compound  system  functional  remark  initial-state In 1s binding-energy shift (relative to its element's mean in the defect-free film) [eV]  initial-state In 1s binding-energy shift (relative to the same atom without the defect) [eV]
non-crystalline InGaZnO4  In atom (bonded to 5 O and 1 H; to 5 O without the defect; 1.88 Å from the defect) at an O vacancy holding one H (charge -1; as H on metal; the missing O was bonded to 3 In; nearest metals In at 1.9 Å, In at 2.0 Å, In at 2.2 Å, Zn at 3.0 Å and In at 3.1 Å)  r2SCAN meta-GGA  not checked against measurements; a learned potential made the glass; it may ionize in a larger cell; metals trap two of the electrons, and in HSE06 such forms are almost never as stable as charge +1; without the cell's charged background, about 0.2 eV higher per unit of positive charge; with the core hole its sign may differ  -0.03  0.12
indium gallium oxide (amorphous, 3 In per 1 Ga)  In atom (neighbours O at 2.06, 2.11, 2.16, 2.25 and 2.32 Å; H at 1.89 Å; nearest metal In at 3.26 Å; 1.89 Å from the defect) at interstitial H (charge -1; as H on metal; nearest metals In at 1.9 Å, In at 2.0 Å, Ga at 3.0 Å, In at 3.1 Å and In at 3.4 Å)  r2SCAN meta-GGA  not checked against measurements; a learned potential made the glass; usually not the lowest form at this charge; includes a lasting rearrangement of the glass; without the cell's charged background, about 0.2 eV higher per unit of positive charge; with the core hole its sign may differ  -0.37  -0.29
amorphous In-Ga-Zn-O (In:Ga:Zn = 2:2:1)  In atom (bonded to 5 O; 3.20 Å from the defect) at interstitial H (charge -1; as a hydroxyl; nearest metals Ga at 2.4 Å, In at 2.6 Å, In at 2.7 Å, In at 3.2 Å and In at 3.2 Å)  r2SCAN meta-GGA  not checked against measurements; a learned potential made the glass; metals trap two of the electrons, and in HSE06 such forms are almost never as stable as charge +1; includes a lasting rearrangement of the glass; without the cell's charged background, about 0.2 eV higher per unit of positive charge; with the core hole its sign may differ  0.26  -0.04
indium zinc oxide (amorphous, 1 In per 1 Zn)  In atom (bonded to 5 O; 2.86 Å from the defect) at interstitial H (charge -1; as a hydroxyl; nearest metals In at 2.7 Å, In at 2.7 Å, In at 2.9 Å, In at 3.1 Å and Zn at 3.1 Å)  r2SCAN meta-GGA  not checked against measurements; a learned potential made the glass; it may ionize in a larger cell; metals trap two of the electrons, and in HSE06 such forms are almost never as stable as charge +1; includes a lasting rearrangement of the glass; without the cell's charged background, about 0.2 eV higher per unit of positive charge; with the core hole its sign may differ  -0.02  0.04